DFT results

## Bi₅Tl₇ (Cm, No. 8)
r2SCAN+rVV10, quasi-harmonic to first order results
thermal pressure coefficient at 300 K by r2SCAN: 2.03 MPa/K
mean Grüneisen parameter at 300 K by r2SCAN: 1.52
mean linear thermal expansion at 300 K by r2SCAN: 21.5 10⁻⁶/K

## ZnLi₄P₂ (Cc, No. 9)
r2SCAN+rVV10, quasi-harmonic to first order results
thermal pressure coefficient at 300 K by r2SCAN: 3.51 MPa/K
mean Grüneisen parameter at 300 K by r2SCAN: 1.42
mean linear thermal expansion at 300 K by r2SCAN: 23.3 10⁻⁶/K

## ordered K₁.₅Na₁.₅Bi (P3̄m1, No. 164)
r2SCAN+rVV10, quasi-harmonic to first order results
thermal pressure coefficient at 300 K by r2SCAN: 1.37 MPa/K
mean Grüneisen parameter at 300 K by r2SCAN: 1.24
mean linear thermal expansion at 300 K by r2SCAN: 30.4 10⁻⁶/K